Simulation summary

Calculations on an O atom (neighbours Ga at 1.84 Å (which has 4 O), Zn at 1.91 Å (4 O), Zn at 1.91 Å (4 O); 3.47 Å from the defect) at an O vacancy holding one H (charge -1; as H on metal; the missing O was bonded to 2 Ga and 1 Zn; nearest metals In at 2.0 Å, In at 2.1 Å, In at 2.4 Å, Ga at 2.8 Å and Ga at 3.5 Å) in a-InGaZnO₄ with LAK on r2SCAN geometries (remark: such values missed their lab check; a learned potential made the glass; it may ionize in a larger cell; metals trap two of the electrons, and in HSE06 such forms are almost never as stable as charge +1) yield a C_Q(¹⁷O) of 4.21 MHz and an electric field gradient asymmetry parameter of 0.72.